formula  space group  theory  result
In1 Pd3 Sn4 Sr2  P-4m2  DFT-r2SCAN  absolute value of the nuclear quadrupole coupling constant of indium 105 MHz; highest zero-field quadrupole resonance frequency of the In nuclei 17.5 MHz
Li1 Rb1 S1  P4/nmm  DFT-r2SCAN  absolute value of the nuclear quadrupole coupling constant of lithium 0.094 MHz; highest zero-field quadrupole resonance frequency of the Li nuclei 0.047 MHz; electric field gradient Vzz at S 0.58 ×10²¹ V/m²; asymmetry parameter of the electric field gradient at S 0.00; absolute value of the nuclear quadrupole coupling constant of sulfur 0.968 MHz; highest zero-field quadrupole resonance frequency of the S nuclei 0.484 MHz
C4H32N2O20P4Zn  P-1  r²SCAN+rVV10  absolute value of the nuclear quadrupole coupling constant of zinc 8.60 MHz; highest zero-field quadrupole resonance frequency of the Zn nuclei 2.51 MHz
Au1 Ca1 La1 Te3  C2/m  r²SCAN+rVV10  absolute value of the nuclear quadrupole coupling constant of lanthanum 11.4 MHz; highest zero-field quadrupole resonance frequency of the La nuclei 2.41 MHz
Br3 I3 Na8 O1  R-3m  r²SCAN+rVV10  absolute value of the nuclear quadrupole coupling constant of iodine 161 MHz; highest zero-field quadrupole resonance frequency of the I nuclei 47.0 MHz; electric field gradient Vzz at Br 4.44 ×10²¹ V/m²; asymmetry parameter of the electric field gradient at Br 0.64; absolute value of the nuclear quadrupole coupling constant of bromine 33.2 MHz; highest zero-field quadrupole resonance frequency of the Br nuclei 17.7 MHz
Ba2 O1 Se1  I-42d  r²SCAN+rVV10  absolute value of the nuclear quadrupole coupling constant of oxygen 0.440 MHz; highest zero-field quadrupole resonance frequency of the O nuclei 0.132 MHz; electric field gradient Vzz at Se 4.28 ×10²¹ V/m²; asymmetry parameter of the electric field gradient at Se 0.00
BaNiIrGa  R3m  DFT-r2SCAN  absolute value of the nuclear quadrupole coupling constant of nickel 11.4 MHz; highest zero-field quadrupole resonance frequency of the Ni nuclei 5.70 MHz; electric field gradient Vzz at Ga 12.7 ×10²¹ V/m²; asymmetry parameter of the electric field gradient at Ga 0.00; absolute value of the nuclear quadrupole coupling constant of gallium 52.7 MHz; highest zero-field quadrupole resonance frequency of the Ga nuclei 26.4 MHz
Hf4 Sc1 Ti1  C2  DFT-r2SCAN  absolute value of the nuclear quadrupole coupling constant of titanium 15.3 MHz; highest zero-field quadrupole resonance frequency of the Ti nuclei 3.20 MHz
Br2 Dy1 I1  C2/m  r²SCAN+rVV10  absolute value of the nuclear quadrupole coupling constant of bromine 68.6 MHz; highest zero-field quadrupole resonance frequency of the Br nuclei 34.6 MHz
Ca1 La2 Pd2  P4/mbm  DFT-r2SCAN  absolute value of the nuclear quadrupole coupling constant of lanthanum 31.4 MHz; highest zero-field quadrupole resonance frequency of the La nuclei 6.47 MHz; electric field gradient Vzz at Pd -3.21 ×10²¹ V/m²; asymmetry parameter of the electric field gradient at Pd 0.94; absolute value of the nuclear quadrupole coupling constant of palladium 51.3 MHz; highest zero-field quadrupole resonance frequency of the Pd nuclei 13.7 MHz
Bi1 F11 La2  Ibam  DFT-r2SCAN  absolute value of the nuclear quadrupole coupling constant of bismuth 143 MHz; highest zero-field quadrupole resonance frequency of the Bi nuclei 23.8 MHz
BaNi2Al9  P6/mmm  DFT-r2SCAN  absolute value of the nuclear quadrupole coupling constant of nickel 6.96 MHz; highest zero-field quadrupole resonance frequency of the Ni nuclei 3.48 MHz